compound  symmetry  functional  remark  formation energy per atom [eV per atom]  expt.
Ti₂VMoS₈  Pmm2  LDA  doubtful: it includes the strain energy of another functional's geometry  -1.17  -
LaFe  Cmcm  r²SCAN  -  0.25  -
Cs2La2OSe3  P3m1  r²SCAN  -  -2.19  -
LaFeSi₂  Cmcm  vdW-DF-C09  doubtful: it includes the strain energy of another functional's geometry  -0.68  -
Hf₃S₂Te₄  P3m1  r2SCAN+rVV10  -  -1.26  -
V2Mn  I4/mmm  r²SCAN  -  -0.15  -
HgSe  P6₃/mmc  RPA@r2SCAN  doubtful: it includes the strain energy of another functional's geometry  -0.09  HgSe (cubic, F-43m): formation enthalpy = -59 kJ/mol
TaCoGe2  P4/nmm  SevenNet-0 (machine-learned potential)  -  -0.36  -